Compound & Symmetry & Functional & Result \\
\hline
V$_{2}$O$_{5}$ & C2/m & r2SCAN+rVV10 & electron mass in the lightest direction 1.68 mₑ; electron mass in the heaviest direction 32.71 mₑ; density-of-states mass of the electrons 5.45 mₑ; electrons' distance to the next band at their edge 0.20 eV; electrons' least distance to the next band, among the states near their edge 0.01 eV; hole mass in the lightest direction 2.75 mₑ \\
perovskite SrGeO$_{3}$ & - & a calculation of effective masses (r2SCAN on HSE06's structure, without spin-orbit coupling) & electron mass in the lightest direction 0.19 mₑ; electron mass in the heaviest direction 0.19 mₑ; density-of-states mass of the electrons 0.19 mₑ; electrons' distance to the next band at their edge 5.00 eV; electrons' least distance to the next band, among the states near their edge 5.00 eV; mean hole mass 1.71 mₑ \\
K2CuAuCl6 & P21/c & DFT (r2SCAN) & electron mass in the lightest direction 0.25 mₑ; electron mass in the heaviest direction 5.23 mₑ; density-of-states mass of the electrons 2.11 mₑ; electrons' distance to the next band at their edge 0.06 eV; electrons' least distance to the next band, among the states near their edge 0.00 eV; distance from the electrons' edge to the other spin's 0.00 eV \\
YO(OH) & Pm & r2SCAN+rVV10 & electron mass in the lightest direction 0.42 mₑ; electron mass in the heaviest direction 0.58 mₑ; density-of-states mass of the electrons 0.49 mₑ; electrons' distance to the next band at their edge 0.53 eV; electrons' least distance to the next band, among the states near their edge 0.43 eV; hole mass in the lightest direction 0.93 mₑ \\
CaMgZnBi$_{2}$ & P3m1 & a calculation of effective masses (r2SCAN on HSE06+D3's structure, without spin-orbit coupling) & electron mass in the lightest direction 0.06 mₑ; electron mass in the heaviest direction 0.13 mₑ; density-of-states mass of the electrons 0.06 mₑ; electrons' distance to the next band at their edge 1.35 eV; electrons' least distance to the next band, among the states near their edge 1.29 eV; mean hole mass 0.29 mₑ \\
LiInS$_{2}$ & Pna2$_{1}$ & DFT (r2SCAN) & electron mass in the lightest direction 0.32 mₑ; electron mass in the heaviest direction 0.41 mₑ; density-of-states mass of the electrons 0.34 mₑ; electrons' distance to the next band at their edge 0.86 eV; electrons' least distance to the next band, among the states near their edge 0.76 eV; hole mass in the lightest direction 1.36 mₑ \\
LaCoO$_{3}$ & P-1 & DFT (r2SCAN) & electron mass in the lightest direction 2.23 mₑ; electron mass in the heaviest direction 9.38 mₑ; density-of-states mass of the electrons 4.87 mₑ; electrons' distance to the next band at their edge 0.15 eV; electrons' least distance to the next band, among the states near their edge 0.01 eV; distance from the electrons' edge to the other spin's 1.04 eV \\
Sr(OH)$_{2}$·H$_{2}$O & Cm & r2SCAN+rVV10 & electron mass in the lightest direction 0.47 mₑ; electron mass in the heaviest direction 0.50 mₑ; density-of-states mass of the electrons 0.48 mₑ; electrons' distance to the next band at their edge 3.52 eV; electrons' least distance to the next band, among the states near their edge 3.35 eV; hole mass in the lightest direction 4.95 mₑ \\
HfTiS$_{6}$ & Pm & a calculation of effective masses (r2SCAN on HSE06+D3's structure, without spin-orbit coupling) & electron mass in the lightest direction 0.39 mₑ; electron mass in the heaviest direction 7.99 mₑ; density-of-states mass of the electrons 1.51 mₑ; electrons' distance to the next band at their edge 0.80 eV; electrons' least distance to the next band, among the states near their edge 0.65 eV; mean hole mass 0.82 mₑ \\
HgTlSi$_{5}$As$_{3}$ & R3m & r2SCAN+rVV10 & electron mass in the lightest direction 0.40 mₑ; electron mass in the heaviest direction 0.95 mₑ; density-of-states mass of the electrons 0.77 mₑ; electrons' distance to the next band at their edge 0.00 eV; electrons' least distance to the next band, among the states near their edge 0.00 eV; distance from the electrons' edge to the other spin's 0.00 eV \\
wurtzite MnO & - & DFT (r2SCAN) & electron mass in the lightest direction 0.39 mₑ; electron mass in the heaviest direction 0.39 mₑ; density-of-states mass of the electrons 0.38 mₑ; electrons' distance to the next band at their edge 2.41 eV; electrons' least distance to the next band, among the states near their edge 2.31 eV; hole mass in the lightest direction 2.41 mₑ \\
La$_{3}$YO$_{6}$ & Pm & DFT (r2SCAN) & electron mass in the lightest direction 1.32 mₑ; electron mass in the heaviest direction 2.16 mₑ; density-of-states mass of the electrons 2.52 mₑ; electrons' distance to the next band at their edge 0.46 eV; electrons' least distance to the next band, among the states near their edge 0.19 eV; hole mass in the lightest direction 1.24 mₑ \\